1. Mo–O bond cleavage in MoO2(OH)-OMoO2OH (MoO3 cluster model) by HF2⁻ and NH4⁺ in aqueous solution, 3 additional explicit water molecules, 1 M preassociated etchant, incoming ligand binds to the metal first: ωB97M-V/C-PCM//B3LYP-D4 (remark: this method missed its lab check; in ωB97M-V/SMD it lies below a neighboring minimum, so is no barrier from that side; includes the metal's uptake of water; the metal may hold too few waters; forms with a further bridge, which can be much lower, were left out) free energy at 25 °C of the transition state TS2 for Mo–O cleavage with 2-fold H transfer relative to the reactants at infinite separation 5.0 kJ/mol
2. aqueous equilibrium [TiO2Cl(OH)]²⁻ + Cl⁻ + H⁺ ⇌ [TiOCl2(OH)2]²⁻: r²SCAN-D4/SMD//B3LYP-D4 with no outer waters and a literature proton hydration energy (remark: not checked against measurements, and ωB97M-V/SMD's mean absolute error on binding constants is 8.1 log units) log_10 K (25 °C) 17.5
3. wurtzite-type AlN with boron substituted on 12.5% and lanthanum on 12.5% of the cation sites, unstressed single-domain crystal, disorder represented by a single Al36B6La6N48 quasirandom cell: DFT-PBEsol (remark: the same calculation in r2SCAN+rVV10 missed its lab check; uncertain, as one strain is very soft) d33 9.5 pm/V, d31 -3.8 pm/V, d15 -10.2 pm/V
4. In-Ga-Zn oxide (amorphous, 4:1:1 metal atomic ratio), Ga atom (bonded to 5 O; 3.24 Å from the defect) at an O vacancy (charge +2; the missing O was bonded to 3 In and 1 Zn; nearest metals Zn at 2.1 Å, In at 2.4 Å, In at 2.7 Å, In at 2.8 Å and Ga at 3.2 Å): DFT-r2SCAN (remark: not checked against measurements; a learned potential made the glass; includes a lasting rearrangement of the glass; without the cell's charged background, about 0.2 eV higher per unit of positive charge; with the core hole its sign may differ) initial-state Ga 1s core-level shift (CLS) from the mean Ga binding energy in the defect-free film 0.45 eV, initial-state chemical shift of the Ga 1s XPS binding energy from the same atom's defect-free value 0.14 eV
5. an isolated pair of neutral O and Ca atoms, lowest electronic state found, spin-unrestricted: scalar-relativistic LDA (remark: unlike r2SCAN's) net number of unpaired electrons at 0.125 Å 2, net number of unpaired electrons at 0.15 Å 2, net number of unpaired electrons at 0.2 Å 2, net number of unpaired electrons at 0.25 Å 2, net number of unpaired electrons at 0.3 Å 2, net number of unpaired electrons at 0.35 Å 2
6. wurtzite ZnO, (0001) film at 0% biaxial strain, single domain: DFT-PBEsol (remark: not checked against measurements; may be wrong, to judge by measurements) substrate-clamped piezoelectric constant d33,f in the out-of-plane direction 5.74 pm/V
7. sphalerite-structure Ga0.75Sc0.25N:Al (33.3 at.% of cations), 0 GPa, Ga20Al16Sc12N48 quasirandom supercell, single configuration: r²SCAN+rVV10 mean q_B(Al) 2.49 e, mean q_B(Sc) 1.88 e, mean q_B(Ga) 1.62 e, mean q_B(N) -1.97 e
8. In-Ga-Zn oxide (amorphous, 4:2:3 metal atomic ratio), O atom (bonded to 2 In and 2 Zn; 2.80 Å from the defect) at an O vacancy (charge 0; the missing O was bonded to 1 In, 1 Ga and 1 Zn; nearest metals In at 1.4 Å, Zn at 1.9 Å, Zn at 2.7 Å, Ga at 3.1 Å and In at 3.4 Å): DFT-r2SCAN (remark: not checked against measurements; a learned potential made the glass; with the core hole its sign may differ) initial-state O 1s core-level shift (CLS) from the mean O binding energy in the defect-free film 0.03 eV, initial-state chemical shift of the O 1s XPS binding energy from the same atom's defect-free value -0.12 eV
9. indium zinc oxide (amorphous, 1 In per 2 Zn), O atom (bonded to 2 In and 1 Zn; 3.47 Å from the defect) at interstitial H (charge -1; as a hydroxyl; nearest metals Zn at 2.4 Å, Zn at 2.5 Å, In at 2.6 Å, In at 2.6 Å and In at 2.8 Å): LAK on r²SCAN geometries (remark: such values missed their lab check; a learned potential made the glass; it may ionize in a larger cell; metals trap two of the electrons, and in HSE06 such forms are almost never as stable as charge +1; includes a lasting rearrangement of the glass) C_Q(¹⁷O) 4.11 MHz
10. amorphous InGaZnO4 of low density (5.24 g/cm³), In atom (neighbours O at 2.07, 2.10, 2.12, 2.25 and 2.29 Å; nearest metal Ga at 2.92 Å; 3.22 Å from the defect) at interstitial H (charge 0; as H on metal; nearest metals In at 2.3 Å, Ga at 3.1 Å, In at 3.1 Å, Zn at 3.2 Å and In at 3.2 Å): LAK on r²SCAN geometries (remark: a learned potential made the glass; this form is never the stable one in HSE06) s-orbital spin population in the atom's PAW sphere -0.001 electrons, spin-up minus spin-down p occupancy of the atom's PAW sphere -0.001 electrons, d contribution to the atomic spin moment inside the PAW sphere 0.000 electrons
11. CH3CH* → CH3C* + H* on Al/Co-terminated CoAl(110): RPBE//rev-vdW-DF2 (remark: not checked against measurements) reaction energy with each species adsorbed separately -0.77 eV
12. SiPh(OMe)3 adsorbed on dried amorphous SiO2, with strained, exposed Si and 1.4 free OH per nm², adsorbed without dissociation, 0.69/nm²: r²SCAN+rVV10 (remark: one small patch, and a learned potential made the glass; the surface is metastable, as it has a lower form; at best metastable, as a reacted form is lower in r2SCAN+rVV10) Bader net charge on the adsorbed molecule or its fragments 0.05 e, vacuum-level change caused by the adsorbate -1.04 eV
13. diffusion of the interstitial Cu along the Σ5 (310)[001] symmetric tilt grain boundary in rock-salt TiN: DFT-PBEsol (remark: not checked against measurements) migration barrier E_m, [001] direction 2.69 eV, migration barrier E_m, [1-30] direction 3.09 eV, excess migration barrier over bulk for the easiest direction 1.42 eV, migration barrier in the easiest direction minus the bulk's, plus the segregation energy -4.55 eV
14. bare (0001) surface of α-Al2O3, surface O atom (bonded to 3 Al, and to W of the adsorbate; 0.1 Å below the adsorbate-free surface's top heavy atom) beside intact adsorbed W(NtBu)2(NMe2)2, at a coverage of 0.73/nm²: r²SCAN on r²SCAN+rVV10 geometries net Bader charge of the oxygen atom in the ground state -1.63 e, atoms-in-molecules (AIM) charge on O with the core vacancy present and its charge counted -0.94 e
15. w-Al0.083Ga0.917N with a 180° domain wall on (11-20), armchair-type inversion domain boundary, one disorder realization with 240 sites: r²SCAN+rVV10 (remark: not checked against measurements) areal energy density of the domain wall 390 mJ/m², mean areal energy barrier for flat-wall motion over one step 325 mJ/m²
16. rutile TiO2 with 2 Al_Ti and 1 V_O per 8-f.u. cell, P1 configuration, lowest in energy of those found, (101) film with in-plane lattice 50% of the way from unstrained to RuO2-matched, ideal rutile setting: DFT (LDA) (remark: not checked against measurements; undoped rutile TiO2 comes out much too soft; includes local shifts around the defects) average polar displacement of Ti along a 0.032 Å, mean polar displacement Δ_Ti along b 0.030 Å, c component of the average Ti polar displacement 0.041 Å, ionic polarisation using formal charges 11.1 μC/cm²
17. CH2NCH* dissociation to CH2N* + CH* on Si-terminated WSi2(112) (tetragonal phase): harmonic transition-state theory on RPBE//rev-vdW-DF2 (remark: the barrier may be too low, as DFT didn't follow the whole path) log10 of the forward rate constant in s⁻¹ at 200 °C -4.9, log10 of the forward rate constant in s⁻¹ at 300 °C -1.8, log10 of the forward rate constant in s⁻¹ at 400 °C 0.4
18. bare Ru(0001), ordered monolayer of the thiol C12H10S (R-SH → RS* + ½ H2, R = biphenyl-4-yl), 3.17 molecules per nm², 1 per cell: optB88-vdW on rev-vdW-DF2 geometries (remark: this kind of calculation missed its lab check; such changes were mostly too negative; noisy by about 0.05 eV) change in work function after coating (Δφ) -1.44 eV
19. trimolybdenum silicide [#223], H bound to the Mo vacancy, 3 Mo and 1 Si around the hydrogen atom: PBEsol on rescaled r²SCAN geometries (remark: not checked against measurements) interstitial H–vacancy binding energy without zero-point correction (positive = attractive) 1.05 eV, E_b(H–vacancy) for interstitial H (positive = bound, incl. r²SCAN ZPE) 1.11 eV
20. baddeleyite-type hafnium oxide, titanium on the hafnium site (Ti_Hf), charge -2, spin 1, about C1 symmetry, nucleus: Hf with 7 O at 2.06 to 2.25 Å, 4.02 Å from the atom with the most spin: PBEsol on HSE06 geometries (remark: hardly checked against measurements for such a metal; the isotropic part lacks core polarization) isotropic hyperfine coupling constant of ¹⁷⁷Hf 3.38 MHz, ¹⁷⁷Hf dipolar HFC A_dip (A∥ = A_iso + 2A_dip) 0.22 MHz
21. a free-standing (010) film of 6 cation layers cut from polar orthorhombic (Pca21) ZrO2, polar axis c, with 2 × (O replaced by NH) on each face per 27 Å² cell: r²SCAN+rVV10 (remark: not checked against measurements; sensitive to the arrangement of H) absolute vacuum-level difference between the two surfaces 0.00 eV, change in ionization potential relative to the bare film (from the bulk VBM, averaged over both surfaces) -1.46 eV
22. gaseous GaF(OH), name: fluoro(hydroxo)gallium: ωB97X-D3(BJ) Ga partial atomic charge (Hirshfeld) 0.52 e, F partial atomic charge (Hirshfeld) -0.31 e, Hirshfeld (stockholder) charge of coordinated OH -0.21 e, Hirshfeld N_α − N_β for the Ga atom 0.74, Hirshfeld N_α − N_β for the F atom 0.09, Hirshfeld spin population on the hydroxo ligand 0.17
23. interstitial H atom in the vicinity of the a-HfO2/a-In3GaZn2O8 interface, 3.0 Å from interface 1 in a-In3GaZn2O8, bonded to 1 O for q = +1 and to 1 Hf + 1 Zn for q = -1: DFT-HSE06 (remark: one site in one model; shallow levels aren't counted) q for E_VBM ≤ E_F ≤ E_CBM in a-In3GaZn2O8 1 e
24. zirconium [#194], hydrogen hopping between interstitial positions, rate-limiting transition state for 3D diffusion, H adjacent to 3 Zr: DFT-r2SCAN lower H vibrational frequency ħω normal to the jump path in a rigid host lattice 184 meV, higher vibrational energy ħω of H perpendicular to the migration path (host atoms fixed) 191 meV
25. CH3N(CH3)CH2C(CH3)O adsorbed on Ni-terminated δ-Ni2Si(100) (axes b < a < c): RPBE//rev-vdW-DF2 (remark: the same calculation in rev-vdW-DF2 missed its lab check) binding energy to the surface (negative if bound) -0.53 eV, E_f (vs. CH4(g), H2O(g), NH3(g), H2(g)) 5.84 eV
26. rhodium silicide [#62], Si-rich by 0.2 at.%: PBEsol + dilute-defect thermodynamics (remark: the same calculation in r2SCAN missed its lab check on diffusion in compounds; a lower path may exist) c-axis effective activation energy for diffusion mediated by Rh vacancies at 300 °C, E_f + E_m 4.03 eV, effective activation energy for diffusion along c via the Rh antisite-vacancy pair at 300 °C (formation + migration) 10.86 eV, effective activation energy for diffusion along c via the Si antisite-vacancy pair at 300 °C (formation + migration) 3.08 eV, effective E_a of diffusion by the divacancy mechanism at 300 °C, c direction, sum of formation and migration energies 5.66 eV, effective activation energy of Rh interstitial diffusion along the c axis at 300 °C (formation + migration) 6.63 eV
27. 4H-silicon carbide, boron-boron pair (B_C–B_C), global-minimum configuration found for each charge state: DFT-r2SCAN (remark: not checked against measurements) min eig(P_ij), elastic dipole tensor, q = +1, E_F − E_VBM = 0 (positive for expansion) 0.1 eV, intermediate principal value of the elastic dipole tensor (positive = expansive) for charge state +1, Fermi level at the VBM 16.6 eV, maximum eigenvalue of the elastic dipole tensor P_ij for q = +1 and E_F = E_VBM (positive = expansive) 21.3 eV
28. near-interfacial V_O defect with one H atom added, a-Al2O3 on a-InGa3Zn2O8, 5.2 angstroms inside the Al2O3 (amorphous) from interface 1: DFT-HSE06 (remark: one site in one model; one charge is only metastable; the passivant doesn't stay bonded at the defect; this method missed its lab check) +3/+2 CTL referenced to the VBM of amorphous InGa3Zn2O8 4.01 eV
29. adsorbed Bi cluster of size n = 4 on Si(111) whose top Si atoms each carry one H, non-reacted adsorption configuration: rev-vdW-DF2 (remark: the same calculation in r2SCAN+rVV10 missed its lab check; the flat form isn't level) energy of the heaped or upright form less the flat-lying form -1.62 eV
30. Mo/1H-WS2 monolayer with one upper-face S monovacancy (one Mo atom, no substrate): RPBE on r²SCAN+rVV10 geometries (remark: not checked against measurements; from below, a trap on the path costs more to leave; assumes that the spin changes freely) penetration barrier from above, relative to the landing site 5.00 eV, activation energy for passing through the sheet from below, starting from the landing site 2.61 eV
31. CH3C(CH2)2NH2* → CH3C(CH)(CH2)NH2* + H* on the Mo/N-terminated β-Mo2N(001) surface: rev-vdW-DF2 (remark: not checked against measurements) reaction energy with each species adsorbed separately 0.02 eV
32. gallium antimonide-I, lanthanum on the gallium site (La_Ga), optimal growth conditions for doping, La at -2.93 eV and Ga at -0.33 eV on a chemical-potential scale where the pure elements are 0: r²SCAN+rVV10 with HSE06 band edges (remark: an unsure finite-size correction; not converged with the cell's size; not checked against measurements) defect formation energy at the valence band maximum (q = +2) 2.05 eV, defect formation energy at the valence band maximum (q = +1) 2.40 eV, defect formation energy at the valence band maximum (q = 0) 2.43 eV, defect formation energy at the valence band maximum (q = -1) 3.72 eV, defect formation energy at the valence band maximum (q = -2) 4.97 eV, defect formation energy with E_F halfway between the VBM and CBM 2.43 eV